DFT-r2SCAN run on LaZrIn2 [#47] finished: formation energy = -0.48 eV per atom
DFT-r2SCAN run on V12RhGe3 [#47] finished: formation energy = -0.37 eV per atom
r2SCAN+rVV10 run on La4Ge2SeS [#10] finished: formation energy = -1.69 eV per atom
DFT-r2SCAN run on Sc2GaSi [#11] finished: formation energy = -0.79 eV per atom
r2SCAN+U run on Ba2FeNbO6 [#194] finished: formation energy = -2.90 eV per atom
r2SCAN+rVV10 run on C20H26N10O14 [P-1] finished: formation energy = -0.20 eV per atom
r2SCAN+rVV10 run on C17H16N2O4 [#2] finished: formation energy = -0.20 eV per atom
DFT-r2SCAN run on BaNiRhCu [#160] finished: formation energy = -0.10 eV per atom
DFT-r2SCAN run on ScMg7 [#139] finished: formation energy = -0.02 eV per atom
r2SCAN+U run on ZnMnWO6 [P42nm] finished: formation energy = -1.95 eV per atom
DFT-r2SCAN run on OsSeS [#14] finished: formation energy = -0.35 eV per atom
DFT-r2SCAN run on MgPd3Al2 [P4/mmm] finished: formation energy = -0.86 eV per atom
DFT-r2SCAN run on HfTiB3 [#63] finished: formation energy = -0.99 eV per atom
DFT-r2SCAN run on ScMoN2 [#166] finished: formation energy = -1.30 eV per atom
r2SCAN+U+rVV10 run on CrN6H18I7 [#12] finished: formation energy = -0.47 eV per atom
r2SCAN+U run on Rb2GaVF6 [#166] finished: formation energy = -2.85 eV per atom
r2SCAN+U run on NaBaCrF6 [#149] finished: formation energy = -3.46 eV per atom
DFT-r2SCAN run on Sc2AuGa [P4/mmm] finished: formation energy = -0.75 eV per atom
DFT-r2SCAN run on Ta4Rh [#87] finished: formation energy = -0.25 eV per atom
DFT-r2SCAN run on CrMn3 [#123] finished: formation energy = 0.02 eV per atom
DFT-r2SCAN run on Ca2TiPt4Ga3 [P-4m2] finished: formation energy = -0.95 eV per atom
r2SCAN+U+rVV10 run on InTiVBr6 [#5] finished: formation energy = -1.16 eV per atom
DFT-r2SCAN run on BaCu3 [#59] finished: formation energy = -0.01 eV per atom
r2SCAN+rVV10 run on CrTiSe4 [#10] finished: formation energy = -0.96 eV per atom